## Ho-doped m-HfO2 (P21/c), 18.8 cat% Ho, with 4.69% compensating O vacancies, fully relaxed Hf26Ho6O61 supercell, one special quasi-random structure
r2SCAN results
remark: not checked against measurements
tr(ε∞)/3: 4.38

## Pca2₁ HfO2 with Y on 3.12% and P on 3.12% of the cation sites, fully relaxed Hf30YPO64 supercell, one special quasi-random structure
r2SCAN results
remark: not checked against measurements
tr(ε∞)/3: 4.61

## tetragonal (P42/nmc) HfO2 co-doped with La on 12.5% and Si on 6.25% of the cation sites, with compensating vacancies on 3.12% of the O sites, fully relaxed Hf26La4Si2O62 supercell, one special quasi-random structure
r2SCAN+rVV10 results
remark: not checked against measurements; the tetragonal cell is distorted, and is tetragonal only on average
tr(ε∞)/3: 4.55

## Pca2₁ Hf0.75Zr0.25O2 with 6.25% Ca on cation sites, compensated by vacancies on 3.12% of O sites, fully relaxed Hf23Zr7Ca2O62 supercell, one special quasi-random structure
HSE06 results
remark: not checked against measurements
tr(ε∞)/3: 4.35

## tetragonal (P42/nmc) Hf0.5Zr0.5O2 with La on 6.25% of the cation sites and Cl on 3.12% of the anion sites, stress-free, one quasi-random Hf15Zr15La2O62Cl2 cell
LDA results
remark: not checked against measurements; the tetragonal cell is distorted, and is tetragonal only on average
tr(ε∞)/3: 5.34

## monoclinic (P21/c) Hf0.5Zr0.5O2 with K on 6.25% of the cation sites and compensating vacancies on 4.69% of the O sites, stress-free, one quasi-random Hf15Zr15K2O61 cell
r2SCAN+rVV10 results
remark: not checked against measurements
tr(ε∞)/3: 4.57

## polar orthorhombic (Pca21) Hf0.5Zr0.5O2 with Al on 6.25% of the cation sites and F on 3.12% of the anion sites, stress-free, one quasi-random Hf15Zr15Al2O62F2 cell
LDA results
remark: not checked against measurements
tr(ε∞)/3: 5.15

## La/P co-substituted Hf0.5Zr0.5O2 (monoclinic, P21/c) with cation fractions of 3.12% and 3.12%, respectively, fully relaxed Hf15Zr15LaPO64 supercell, one special quasi-random structure
r2SCAN results
remark: not checked against measurements
tr(ε∞)/3: 4.62

## P21/c-phase ZrO2 with 3.12% of the cation sites taken by Y and 1.56% of the anion sites taken by H, fully relaxed Zr31YO63H supercell, one special quasi-random structure
LDA results
remark: not checked against measurements
tr(ε∞)/3: 5.27

## tetragonal (P42/nmc) HfO2 with Mg on 3.12% of the cation sites, compensating vacancies on 1.56% of the O sites and uncompensated vacancies on 3.12% of the O sites, stress-free, one quasi-random Hf31MgO61 cell
PBEsol results
remark: not checked against measurements; the tetragonal cell is distorted, and is tetragonal only on average; the cell is held, and may deform if free; the atoms moved further after the cell was relaxed, which leaves some stress
tr(ε∞)/3: 5.46

## tetragonal P42/nmc HfO2 containing 6.25 La atoms per 100 cation sites and 1.56 compensating vacancies per 100 O sites (dopants successively filling adjacent cation sheets normal to the polar phase's [010] direction), supercell of Hf30La2O63, σij = 0 for all components
PBEsol results
remark: not checked against measurements; the tetragonal cell is distorted, and is tetragonal only on average
tr(ε∞)/3: 5.13

## monoclinic (P21/c) Hf0.5Zr0.5O2 with Ga on 3.12% and Sc on 3.12% of cation sites and compensating vacancies on 1.56% of O sites, fully relaxed Hf15Zr15GaScO63 supercell, one special quasi-random structure
r2SCAN results
remark: not checked against measurements
tr(ε∞)/3: 4.66

## tetragonal (P42/nmc) Hf0.25Zr0.75O2 with Mg on 6.25% of the cation sites and compensating vacancies on 3.12% of the O sites, stress-free, one quasi-random Zr23Hf7Mg2O62 cell
HSE06 results
remark: not checked against measurements; the tetragonal cell is distorted, and is tetragonal only on average
tr(ε∞)/3: 4.51

## La/V co-substituted HfO2 (monoclinic, P21/c) with cation fractions of 6.25% and 6.25%, respectively, fully relaxed Hf28La2V2O64 supercell, one special quasi-random structure
PBEsol results
remark: not checked against measurements
tr(ε∞)/3: 5.21

## polar orthorhombic (Pca21) Hf0.25Zr0.75O2 with La on 6.25% of the cation sites and compensating vacancies on 1.56% of the O sites, stress-free, one quasi-random Zr23Hf7La2O63 cell
r2SCAN+rVV10 results
remark: not checked against measurements
tr(ε∞)/3: 4.94

## polar o-Hf0.5Zr0.5O2 co-doped with cation-site Al (6.25%) and anion-site Cl (3.12%), fully relaxed Hf15Zr15Al2O62Cl2 supercell, one special quasi-random structure
PBEsol results
remark: not checked against measurements
tr(ε∞)/3: 5.23

## P21/c-phase ZrO2 with 6.25% of the cation sites taken by Y and 3.12% of the anion sites taken by H, fully relaxed Zr30Y2O62H2 supercell, one special quasi-random structure
HSE06 results
remark: not checked against measurements
tr(ε∞)/3: 4.47

## Pca2_1 ZrO2:(Y,Si) with 12.5% Y and 6.25% Si on the cation sublattice and 3.12% charge-compensating V_O on the O sublattice, fully relaxed Zr26Y4Si2O62 supercell, one special quasi-random structure
LDA results
remark: not checked against measurements; the polar phase is strongly distorted
tr(ε∞)/3: 5.17

## Pca2₁ Hf0.25Zr0.75O2 with 12.5% Sc on cation sites, compensated by vacancies on 3.12% of O sites, fully relaxed Zr21Hf7Sc4O62 supercell, one special quasi-random structure
r2SCAN results
remark: not checked against measurements
tr(ε∞)/3: 4.85

## Sr/Nb co-substituted ZrO2 (monoclinic, P21/c) with cation fractions of 3.12% and 6.25%, respectively, fully relaxed Zr29Nb2SrO64 supercell, one special quasi-random structure
PBEsol results
remark: not checked against measurements
tr(ε∞)/3: 5.39

## P42/nmc-phase Hf0.5Zr0.5O2 whose cation sites are 6.25% Sc and whose anion sites are 3.12% H, fully relaxed Hf15Zr15Sc2O62H2 supercell, one special quasi-random structure
HSE06 results
remark: not checked against measurements
tr(ε∞)/3: 4.60

## tetragonal (P42/nmc) HfO2 co-doped with Y on 12.5% and Ge on 6.25% of the cation sites, with compensating vacancies on 3.12% of the O sites, fully relaxed Hf26Y4Ge2O62 supercell, one special quasi-random structure
r2SCAN results
remark: not checked against measurements; the tetragonal cell is distorted, and is tetragonal only on average
tr(ε∞)/3: 4.56

## strontium and tantalum co-doped tetragonal-phase ZrO2 (P42/nmc), at 6.25% and 12.5% of cation sites, respectively, fully relaxed Zr26Ta4Sr2O64 supercell, one special quasi-random structure
r2SCAN results
remark: not checked against measurements; the tetragonal cell is distorted, and is tetragonal only on average
tr(ε∞)/3: 4.93

## monoclinic (P21/c) Hf0.5Zr0.5O2 with La on 9.38% of the cation sites and V on 9.38% of the cation sites, stress-free, one quasi-random Hf13Zr13La3V3O64 cell
r2SCAN results
remark: not checked against measurements
tr(ε∞)/3: 4.95